a-HfAl$_2$O$_5$, one Kr atom | rev-vdW-DF2 on r2SCAN+rVV10 geometries (remark: not checked against measurements; a learned potential made the glass; in some cells counted from a lower form of the glass) | solution energy at the lowest site (from the free gas, negative if bound, median over 5 cells) 1.94 eV
amorphous GeSe2, one Cl2 molecule | rev-vdW-DF2 on r2SCAN+rVV10 geometries (remark: not checked against measurements; a learned potential made the glass; for the intact gas, which may also react with the glass; in some cells the gas is partly an ion, which semilocal DFT favours) | solution energy at the lowest site (from the free gas, negative if bound, median over 5 cells) -0.66 eV
a-TiSi$_2$O$_6$, one CO2 molecule | r2SCAN on r2SCAN+rVV10 geometries (remark: not checked against measurements; a learned potential made the glass; for the intact gas, which may also react with the glass; in some cells counted from a lower form of the glass) | solution energy at the lowest site (from the free gas, negative if bound, median over 5 cells) -0.20 eV